First-principles data

DFT-PBEsol run on Ag7Cu (space group No. 225) finished: density = 10.59 g/cm³, mean distance to the nearest neighbour = 2.831 Å, lattice constant a = 8.007 Å, mean distance from the Ag site to its 12 nearest neighbours = 2.831 Å
DFT-r2SCAN run on MgLaIrGe2 (space group No. 5) finished: density = 8.300 g/cm³, mean distance to the nearest neighbour = 2.662 Å, lattice constant a = 6.005 Å, lattice constant b = 18.12 Å, lattice constant c = 6.247 Å, β of the conventional cell = 117.9 °
DFT-r2SCAN run on Sc2CuGe3 (space group No. 187) finished: density = 5.955 g/cm³, mean distance to the nearest neighbour = 2.624 Å, lattice constant a = 4.260 Å, lattice constant c = 6.589 Å, mean distance from the Ge site to its first shell of neighbours = 2.698 Å
r2SCAN+rVV10 run on ordered CoCl0.5I2.5 (space group No. 38) finished: density = 5.277 g/cm³, mean distance to the nearest neighbour = 2.475 Å, lattice constant a = 6.241 Å, lattice constant b = 11.83 Å, lattice constant c = 6.717 Å, mean distance from the Co site to its first shell of neighbours = 2.282 Å
DFT-HSE06 run on Be3HgS4 (space group No. 215) finished: density = 4.373 g/cm³, mean distance to the nearest neighbour = 2.194 Å, lattice constant a = 5.132 Å, mean distance from the S site to its 4 nearest neighbours = 2.230 Å
DFT-PBEsol run on Cu4LiAl (space group No. 12) finished: density = 6.693 g/cm³, mean distance to the nearest neighbour = 2.543 Å, lattice constant a = 8.137 Å, lattice constant b = 3.556 Å, lattice constant c = 5.217 Å, β of the conventional cell = 108.8 °
DFT-r2SCAN run on NbMoIr6 (space group No. 187) finished: density = 19.00 g/cm³, mean distance to the nearest neighbour = 2.722 Å, lattice constant a = 5.533 Å, lattice constant c = 4.424 Å, mean distance from the Mo site to its 12 nearest neighbours = 2.746 Å
DFT-PBEsol run on EuI3 (space group No. 176) finished: density = 5.958 g/cm³, mean distance to the nearest neighbour = 3.196 Å, lattice constant a = 8.844 Å, lattice constant c = 4.384 Å, mean distance from the I site to its 11 nearest neighbours = 3.707 Å
DFT-r2SCAN run on Mg3Ru2In2 (space group No. 166) finished: density = 6.647 g/cm³, mean distance to the nearest neighbour = 2.750 Å, lattice constant a = 4.589 Å, lattice constant c = 20.74 Å, mean distance from the Ru site to its 11 nearest neighbours = 2.892 Å
DFT-PBEsol run on CrCoCuCd (space group No. 129) finished: density = 8.945 g/cm³, mean distance to the nearest neighbour = 2.535 Å, lattice constant a = 3.884 Å, lattice constant c = 7.062 Å, mean distance from the Cd site to its 8 nearest neighbours = 2.624 Å
DFT-PBEsol run on USn (space group I41/amd) finished: density = 12.54 g/cm³, mean distance to the nearest neighbour = 3.118 Å, lattice constant a = 4.409 Å, lattice constant c = 9.717 Å, shortest distance from Sn to another atom = 3.118 Å
DFT-r2SCAN run on Ag2Cu5 (space group C2/c) finished: density = 9.567 g/cm³, mean distance to the nearest neighbour = 2.566 Å, lattice constant a = 11.94 Å, lattice constant b = 4.557 Å, lattice constant c = 6.817 Å, β of the conventional cell = 93.28 °
DFT-r2SCAN run on CrGe2 (space group P6222) finished: density = 8.041 g/cm³, mean distance to the nearest neighbour = 2.563 Å, lattice constant a = 4.635 Å, lattice constant c = 6.567 Å, mean distance from the Ge site to its 10 nearest neighbours = 2.633 Å
DFT-HSE06 run on K2ScTlCl6 (space group No. 146), R3 configuration, 80% heteroatomic pairs finished: density = 2.791 g/cm³, mean distance to the nearest neighbour = 2.695 Å, lattice constant a = 7.590 Å, lattice constant c = 38.66 Å
DFT-r2SCAN run on Ti3Ru (space group Pm-3n) finished: density = 6.499 g/cm³, mean distance to the nearest neighbour = 2.574 Å, lattice constant a = 5.001 Å, mean distance from the Ti site to its 14 nearest neighbours = 2.906 Å
r2SCAN+rVV10 run on ordered Zr0.75Hf0.25Se0.5Te1.5 (space group No. 10) finished: density = 6.352 g/cm³, mean distance to the nearest neighbour = 2.802 Å, lattice constant a = 9.492 Å, lattice constant b = 3.940 Å, lattice constant c = 9.616 Å, β of the conventional cell = 91.03 °